Cu3SbTe4 (I-42m)
functional: r2SCAN
bulk modulus: 54 GPa

Ti7Ta8CoC16 (P-1), (30-2) surface, no spin
functional: r2SCAN
work function: 3.84 eV

AgZn$_3$GaS$_5$ (P1), bismuth substituting for sulfur (Bi$_\text{S}$)
functional: r2SCAN, against HSE06's band edges
defect's donor level, below the conduction-band bottom: 1.89 eV
defect's acceptor level, above the valence-band top: 1.49 eV
defect's deepest level, from the nearer band edge: 1.37 eV

MgOsO$_4$ (P2$_1$/c)
functional: r2SCAN
density: 7.13 g/cm³
cohesive energy: 5.26 eV/atom
states at Fermi level: 0.071 per eV per atom

Y$_3$Te$_2$ (P-3m1)
functional: r2SCAN+rVV10
shear modulus: 25 GPa
Young's modulus: 64 GPa

Ba$_{15}$PdHf$_{16}$O$_{48}$ (Imm2)
functional: PBEsol
bulk modulus: 165 GPa

SrB$_4$ (P4/mbm), (100) surface
functional: r2SCAN+rVV10
work function: 3.11 eV

Be$_2$Sn$_2$As$_3$P (C2), (11-1) surface
functional: band alignment in G0W0 (on r2SCAN's bands)
ionisation energy by G0W0: 5.79 eV
electron affinity by G0W0 at the most stable face: 4.25 eV

Pb$_4$P$_3$ (R-3m)
functional: r2SCAN+rVV10
formation energy: -0.01 eV per atom

CsBiTe$_2$ (R-3m)
functional: r2SCAN
volume: 41.5 Å³ per atom

VFe6Ge (R-3m)
functional: r2SCAN
formation energy: -0.09 eV per atom

ordered FeGa$_{0.2}$Al$_{0.8}$ (P4/mmm), spin-unpolarized
functional: r2SCAN
formation energy: -0.01 eV per atom

La2ZrO5 (Pnma)
functional: r2SCAN+rVV10
formation energy: -3.79 eV per atom

ordered ZnSe$_{0.75}$S$_{0.25}$ (P-43m)
functional: G0W0 with the Wannier-Mott model (from r2SCAN)
remark: with the binding by the Wannier-Mott model
calculated optical gap by G0W0 and the Bethe-Salpeter equation: 2.90 eV
energy of the lowest direct exciton by G0W0 and the Bethe-Salpeter equation: 2.90 eV

Cu10Hg3Zn2Sn5S20 (C2), Au on Cu's site
functional: the study of a defect (r2SCAN, against HSE06's band edges)
defect's formation energy in mid-gap, under the growth that favours it: 0.66 eV

Na$_3$GeTe$_3$ (C2/c)
functional: r2SCAN+rVV10
density: 3.99 g/cm³
energy above competing phases: 30 meV/atom
cohesive energy: 2.90 eV/atom
lab value: Na3GeTe3 (monoclinic): density 3.91 g/cm³ (X-ray density)